Calculated properties

| crystal | symmetry | system | method | remark | result |
|---|---|---|---|---|---|
| alpha-quartz silica | - | Mg–Li complex (Mg_Si–Liᵢ), net charge +1, spin quantum number 1, approx. C2 local symmetry | PBEsol on HSE06 geometries | the ground state is unsure | net spin on all the Li atoms 0.00 electrons; net spin on all the Mg atoms -0.01 electrons; net spin on all the O atoms 2.03 electrons; net spin on all the Si atoms -0.03 electrons |
| compressively strained SiO₂/Si(001) (1.5% biaxial) | - | Si atom (bonded to 4 Si at 2.33 to 2.34 Å; 2.6 Å from the defect's centre; 8.9 Å into the Si from the other interface) at interstitial H (charge -1; 9.0 Å into the Si from the interface) in a stack | r2SCAN ΔSCF on HSE06 geometries | atoms' shifts narrowly missed their lab check; one small model of the interface; the frozen core made Si's shifts 12% too large in test molecules | core-level Si 2p binding-energy shift (relative to the mean line inside the Si without the defect) -0.56 eV |
| the gas-phase reaction OsO2 → OsO + O | - | - | a collision-limit estimate on CCSD(T)//PBE0-D3(BJ) | not checked against measurements; spin-orbit coupling is treated only roughly; a ground state's spin is unsure; a large T1 diagnostic; the program warned about an electronic state | log10 of an upper bound on the high-pressure rate constant in s⁻¹ (200 °C) -52.4; log10 of an upper bound on the high-pressure rate constant in s⁻¹ (300 °C) -40.4; log10 of an upper bound on the high-pressure rate constant in s⁻¹ (400 °C) -32.0 |
| third transition state for cleavage of the W–O bond in the WO₃ cluster model WO₂(OH)-OWO₂OH by HF₂⁻ in aqueous solution | - | 3 further explicit waters, etchant at 1 mol/L, a path on which the metal first binds the new group; at this point: W-O breaks | ωB97M-V/SMD//B3LYP-D4 | - | W-O Wiberg bond order (bond to the leaving group) 0.03; intrinsic atomic orbital charge on the leaving O -0.73 e |
| monoclinic zirconia | - | C–Y complex (C_O–Y_Zr), charge-state-specific ground-state geometry | HSE06 | not checked against measurements | relaxation volume (charge +3, Fermi level at the valence band top) 13.8 Å³; relaxation volume (charge +3, Fermi level at the conduction band bottom) 12.0 Å³; slope of the formation energy with tensile biaxial strain in the (001) plane (charge +3, Fermi level at the valence band top) -72 meV/%; slope of the formation energy with tensile strain under uniaxial stress along [100] (charge +3, Fermi level at the valence band top) -66 meV/% |
| hydroxylated beta-Ga₂O₃ (010) surface with 5.8 terminal and 5.8 bridging OH groups per square nanometre | - | reaction O-GaEt2* + O3 → O-GaEt(CH2CH2-OOOH)* (oxidant's insertion; following O-H* + GaEt3 → O-GaEt2* + C2H6; the grafted Ga is bonded to one O and one OH of the surface), 1.37 nm² slab cell | transition-state theory on rev-vdW-DF2//r2SCAN+rVV10 | not checked against measurements; a higher saddle may lie on the way; a lower path may exist; one determinant describes ozone poorly | log10 of the rate of crossing the barrier in s⁻¹ (from the gas at 1 Torr, per free site, 200 °C) 3.8; log10 of the rate of crossing the barrier in s⁻¹ (from the gas at 1 Torr, per free site, 300 °C) 3.5; log10 of the rate of crossing the barrier in s⁻¹ (from the gas at 1 Torr, per free site, 400 °C) 3.3 |
| 4H-silicon carbide | #186 | Be–N complex (Be_Si–N_C), 4H, charge 0, S = 1/2, hexagonal C and Si sites, approx. Cs symmetry | PBEsol on HSE06 geometries | - | net spin on all the Be atoms 0.06 electrons; net spin on all the C atoms 0.86 electrons; net spin on all the N atoms 0.01 electrons; net spin on all the Si atoms 0.08 electrons |
| cleavage of SiH₃CH₃* into SiH₂CH₃* + H* on a tetragonal MoSi₂(112) slab terminated by Si and pre-covered by 4.0 N(CH₃)₂ per nm² | - | simulation cell of 1.24 nm² in the surface plane | optB88-vdW//rev-vdW-DF2 | not checked against measurements | reaction energy (each species adsorbed separately) -0.34 eV |
| amorphous Y2Si2O7 | - | one triplet O2 molecule, at one cell's bottleneck, in a ring of 2 Y, 3 Si and 5 O atoms, centred 1.28 Å from the nearest atom of the undisturbed glass, closest contact O to O 2.30 Å, at the transition state | r2SCAN+rVV10 | a learned potential made the glass; bonds of the glass change; the search can miss sites where the gas takes an electron or reacts; the gas is partly an ion, which semilocal DFT favours; a lower path may be missing | Bader charge of the molecule -0.30 e; share of the free molecule's spin that stays on it 0.86; bond length in the molecule 1.265 Å; largest displacement of an atom of the glass 1.37 Å; strain energy of the glass 1.80 eV |
| RuTi | #221 | Ir substituting for Ti (Ir_Ti) | optB86b-vdW on r2SCAN geometries | not checked against measurements | solution energy (against bulk Ir and bulk Ti) 2.43 eV |
| amorphous In-Ga-Zn oxide (In:Ga:Zn = 2:1:3) | - | metal atom (of those within 4 Å) whose 1s level changes most at interstitial H (charge +1) | LAK ΔSCF on r2SCAN geometries | not checked against measurements; a learned potential made the glass; without the cell's charged background, about 0.2 eV higher per unit of positive charge; some sites include a lasting rearrangement of the glass | core-level Ga 2p binding-energy shift (relative to its element's mean in the defect-free film, mean over 4 sites where that is Ga) 0.15 eV; core-level Ga 2p binding-energy shift (relative to its element's mean in the defect-free film, lowest of 4 sites where that is Ga) -0.16 eV; core-level Ga 2p binding-energy shift (relative to its element's mean in the defect-free film, highest of 4 sites where that is Ga) 0.35 eV; core-level In 3d binding-energy shift (relative to its element's mean in the defect-free film, mean over 12 sites where that is In) 0.21 eV; core-level In 3d binding-energy shift (relative to its element's mean in the defect-free film, lowest of 12 sites where that is In) -0.53 eV; core-level In 3d binding-energy shift (relative to its element's mean in the defect-free film, highest of 12 sites where that is In) 0.68 eV |
| Si₂Cl₆* dissociation to SiCl₂SiCl₃* + Cl* on the (110) face of Si-terminated Mo₃Si carrying 3.0 CO per nm² | - | simulation cell of 1.35 nm² in the surface plane | r2SCAN+rVV10//rev-vdW-DF2 | the same calculation in rev-vdW-DF2 missed its lab check on clean surfaces' barriers; DFT didn't follow the whole path; it binds differently on the clean surface; the clean surface's value is doubtful | energy of the transition state less that on the clean surface, both relative to the gas 0.03 eV |
| bare (110)-oriented GaP substrate | - | etch step *PH2 + *PH → *P + PH3(g) (PH3 forming from PH2 and a neighbouring PH; once the site has reacted with 3 HF), periodic slab with a lateral area of 1.25 nm² | r2SCAN+rVV10 | not checked against measurements; other bonds change too; the initial surface may have a lower form | reaction energy (to the separated products, at the best site found) 1.47 eV |
| monoclinic hafnium oxide | #14 | Sn–Ta complex (Sn_Hf–Ta_Hf), charge-state-specific ground-state geometry | HSE06 | not checked against measurements | relaxation volume (charge +1, Fermi level at the valence band top) -2.9 Å³; relaxation volume (charge +1, Fermi level at the conduction band bottom) -2.9 Å³; slope of the formation energy with tensile biaxial strain in the (001) plane (charge +1, Fermi level at the valence band top) 146 meV/%; slope of the formation energy with tensile strain under uniaxial stress along [100] (charge +1, Fermi level at the valence band top) 61 meV/% |
| hydroxyl-covered wurtzite-type ZnO(0001) bearing 5.6 bridge-bonded OH groups per square nanometer | - | surface Zn atom (bonded to 3 O, and to N of the adsorbate; 1.1 Å below the adsorbate-free surface's top heavy atom) beside the adsorbed product of the step O-H* + In(NMe2)3 → O-In(NMe2)2* + HNMe2, 0.92 nm⁻² coverage | r2SCAN+rVV10 | the slab has an unscreened polarization field; the product may have lower forms | shortest bond length Zn-O 1.96 Å; longest bond length Zn-O 2.04 Å; bond length Zn-N (to the adsorbate) 2.01 Å |
| OH adsorbed on Mo(321) precovered with 2.4 (Cp) per nm² | - | 1.67 nm² cell | rev-vdW-DF2 | the layer rearranges into a lower form than its reference | shortest bond from adsorbate O to surface Mo 2.12 Å; O-H bond length within the adsorbate 0.98 Å |